Computed values

SiH₂Cl₂* dissociation to SiH₂Cl* and Cl* on the Ni/Si-terminated NiSi(111) surface at a preadsorbed CO coverage of 8.6 nm⁻², surface cell area 1.16 nm² by RPBE//rev-vdW-DF2 (remark: the barrier may be too high, as the path starts above the reactants' lowest state; the layer rearranges into a higher form than its reference, and a lower one may exist; the clean surface's value is doubtful; it binds differently on the clean surface) -> coverage-induced shift of the transition-state energy from its clean-surface value, both relative to the gas phase 3.59 eV
aqueous hydrolysis of the Si–O bond in the Ga silicate model cluster Si(OH)₃-OGa(OH)₂(H₂O) with the assistance of H₃PO₄, associative attack at 1 molar etchant, with 3 more water molecules included explicitly by PBE0-D3(BJ)/SMD//B3LYP-D4 (remark: this method missed its lab check; includes the metal's uptake of water; the metal may hold too few waters; forms with a further bridge, which can be much lower, were left out) -> Gibbs energy change at 25 °C on going from the separated reactants to transition state 1 (Si-O formation accompanied by 2 H transfers) 50.4 kJ/mol, ΔGIM relative to the sum of the isolated reactants (adduct intermediate, T = 25 °C) 28.5 kJ/mol, G_rel(TS2) at 25 °C (Si–O bond rupture, isolated reactants = 0) 38.6 kJ/mol
adsorbate-free β-Ga₂O₃(010), ligand transfer O* + NbCl5 → O-NbCl4* + Cl*, which hands Cl to a top Ga atom (originally bonded to 3 O), 1.37 nm² surface cell by RPBE//r2SCAN+rVV10 (remark: not checked against measurements; a barrierless path may exist; a higher saddle may lie on the way; includes a rearrangement of the surface; the surface is metastable, as it has a lower form) -> Eb,rev 0.86 eV
AlN [P63mc], (01-12) surface, wurtzite structure, 18.3 Å slab, with a stepped cut in a cell of 6.21 × 7.96 Å at 67° by r2SCAN (remark: may depend on the slab's thickness; may be a surface state) -> ionisation potential, lower of its 2 distinct values 3.04 eV, ionization potential, higher of its 2 distinct values 4.96 eV